DFT results

an ordinary bond between two Si atoms near the boundary between SiO$_2$ and Si$_{0.75}$Ge$_{0.25}$(001) epitaxially strained to Si (1.6 Å into the Si0.75Ge0.25 from interface 1, total charge 0, reaction: Si-Si + HCl → Si-Cl + H-Si) was studied in HISS (remark: one path at one site in one model; more than one step, with one saddle converged; not checked against measurements), where its energy of the transition state relative to the neutral site alone and HCl in the gas equals 2.34 eV.
a V_O defect in the vicinity of the interface between HfO$_2$/SiO$_2$ and Si$_{0.75}$Ge$_{0.25}$(001) coherently strained to Si (0.3 Å into the Si0.75Ge0.25 from interface 1, the upper (001) face of Si0.75Ge0.25 against SiO2, total charge 0, reaction: among the atoms of Si-Si + HCl, a step that breaks Si-Si and O-H and forms Si-H and Si-H) was studied in HISS (remark: one path at one site in one model; a more direct path may be much lower; not checked against measurements), where its energy of the transition state relative to the neutral site alone and HCl in the gas equals 1.15 eV.